DFT results

At the PBEsol level, SrLaScO4 [I4mm] shows a crystal density of 5.539 g/cc, a ⟨dNN⟩ of 2.139 angstrom, a lattice constant a of 4.012 angstrom, a c-axis length of 12.50 angstrom and an average Sc-site bond length (6 nearest neighbors) of 2.060 angstrom. In the lab, SnO2 (tetragonal, P42/mnm) shows a density of 6950 kg/m³ (293 K). At the PBE level, tin dioxide (SnO2) [C2221] shows a crystal density of 3.559 g/cc, a ⟨dNN⟩ of 1.953 angstrom, a lattice constant a of 5.733 angstrom, a unit-cell parameter b of 10.06 angstrom, a c-axis length of 9.755 angstrom and an average Sn-site bond length (4 nearest neighbors) of 1.962 angstrom. At the r2SCAN level, GaAl3N4 [Cm] (Cm order with 46% unlike pairs) shows a crystal density of 4.030 g/cc, a ⟨dNN⟩ of 1.893 angstrom, a lattice constant a of 10.08 angstrom, a unit-cell parameter b of 6.249 angstrom, a c-axis length of 7.393 angstrom and an interaxial angle β in the conventional cell of 133.0 degrees. When MgIn2O4 (Fd-3m) is measured, a = 8.828 Å (spinel). At the PBEsol level, spinel magnesium indium oxide shows a crystal density of 5.919 g/cc, a ⟨dNN⟩ of 2.073 angstrom, a lattice constant a of 8.936 angstrom and an average In-site bond length (6 nearest neighbors) of 2.180 angstrom. At the PBEsol level, Sc3AlN4 [P4/mmm] shows a crystal density of 4.287 g/cc, a ⟨dNN⟩ of 2.118 angstrom, a lattice constant a of 3.111 angstrom, a c-axis length of 8.718 angstrom and an average Al-site bond length (6 nearest neighbors) of 2.158 angstrom. At the PBEsol level, RuWC2 [P3m1] shows a crystal density of 10.64 g/cc, a ⟨dNN⟩ of 1.963 angstrom, a lattice constant a of 3.148 angstrom, a c-axis length of 5.617 angstrom and an average Ru-site bond length (4 nearest neighbors) of 1.954 angstrom. According to rev-vdW-DF2, PtCrSTe [R3m] has a crystal density of 7.667 g/cc, a ⟨dNN⟩ of 2.353 angstrom, a lattice constant a of 3.980 angstrom, a c-axis length of 19.27 angstrom and an average Cr-site bond length (7 nearest neighbors) of 2.624 angstrom. According to LDA, Al3InN4 [Cmmm] has a crystal density of 5.703 g/cc, a ⟨dNN⟩ of 2.048 angstrom, a lattice constant a of 5.933 angstrom, a unit-cell parameter b of 8.372 angstrom, a c-axis length of 2.952 angstrom and an average Al-site bond length (6 nearest neighbors) of 2.064 angstrom. According to PBE, FeCoNi2B4 [Cm] has a crystal density of 7.167 g/cc, a ⟨dNN⟩ of 1.950 angstrom, a lattice constant a of 5.827 angstrom, a unit-cell parameter b of 5.984 angstrom, a c-axis length of 7.879 angstrom and an interaxial angle β in the conventional cell of 111.7 degrees. At the PBEsol level, NbTaCSi [Pmm2] shows a crystal density of 9.163 g/cc, a ⟨dNN⟩ of 2.345 angstrom, a lattice constant a of 2.877 angstrom, a unit-cell parameter b of 3.030 angstrom, a c-axis length of 6.526 angstrom and an average Ta-site bond length (4 nearest neighbors) of 2.217 angstrom. According to r2SCAN, GaIn5P3As3 [P3m1] has a crystal density of 5.090 g/cc, a ⟨dNN⟩ of 2.549 angstrom, a lattice constant a of 4.185 angstrom, a c-axis length of 20.68 angstrom and an average In-site bond length (4 nearest neighbors) of 2.582 angstrom. Measurements on unstrained GaSb (zincblende, F-43m) find a density of 5.6 g/cm³ (300 K). According to PBE, zinc blende gallium antimonide [F-43m] (+1% [110] uniaxial strain) has a crystal density of 5.271 g/cc, a ⟨dNN⟩ of 2.692 angstrom, a shortest bond length from Ga to its first coordination sphere of 2.692 angstrom, a distance from Ga to its farthest first-shell neighbor of 2.700 angstrom and a mean transverse normal strain of -0.234 %.